r2SCAN meta-GGA predicts that Mg5SSe4 in Immm has a longest distance from S to its first shell of neighbours of 2.707 Å. HSE06 hybrid DFT gives LaAuSO2 in P21 (-2.4% biaxial strain in the (001) plane) a longest distance from S to its first shell of neighbours of 2.315 Å and a strain normal to the (001) plane of 1.621 %.